1. hydroxylated monoclinic HfO₂ (001) slab, 7.6 bridging OH per nm², 7.6 OH per nm² replaced by Br, in-plane supercell area: 1.05 nm2: r²SCAN+rVV10 number of broken back bonds per cell 0.0
2. F-substituted hydroxylated α-Al₂O₃(0001), initially 15.3 bridging OH per nm², with 5.1 per nm² of them replaced by F, in-plane supercell area: 1.37 nm2: r²SCAN+rVV10 number of broken back bonds per cell 0.0
3. monolayer H-terminated Si(110) (one H per top Si atom) after uptake of a further 1.6 H atoms per nm², in-plane supercell area: 1.25 nm2: r²SCAN+rVV10 (remark: a rebuilt layer, which a real surface needn't reach) number of broken back bonds per cell 1
4. anatase TiO₂ (001), hydroxylated with 4.7 terminal OH per nm², at a HCl coverage of 0.8 per nm², in-plane supercell area: 1.28 nm2: r²SCAN+rVV10 (remark: a rebuilt layer, which a real surface needn't reach) number of broken back bonds per cell 1
5. HF-adsorbed α-quartz SiO₂(0001) (4.9 molecules/nm², initially bare with Si–O–Si termination), in-plane supercell area: 1.44 nm2: r²SCAN+rVV10 (remark: a rebuilt layer, which a real surface needn't reach) number of broken back bonds per cell 22